First-principles data

* HfSe3 (P21/m), Mg-on-Se substitution (site 3 of 3), 1 in 24: r²SCAN (remark: doubtful: a missing or small moment may come from starting with too little spin, or none) computed occupied-unoccupied gap 0.000 eV
* Ag3Cu2Al2 (11-20) (R3m), 7.0 Å film: LDA electronic DOS in a window of about ±0.2 eV centered on the Fermi energy 0.283 states/eV per atom